{"formula": "PdPt2NiS8", "sg": "C2/m", "xc": "r²SCAN+D3(BJ)", "mixing energy relative to Pt₃NiS₈ and Pd₃NiS₈ in the R-3m structure [meV atom⁻¹]": -0.26}